First-principles data

DFT (PBEsol) predicts that Fe₂NbBa₃S₉ in P-3m1 (under 2 GPa pressure) has a density of states N(E) averaged over approximately E_F ± 0.4 eV of 0.552 states/eV per atom, a degree of spin polarisation around E_F of -31.76 % and a highest spin moment of any atom of 2.547 Bohr magnetons.